Calculated properties

Mg3O2Te [P-3m1, trigonal] by WC → calculated band gap E_g 0.00 eV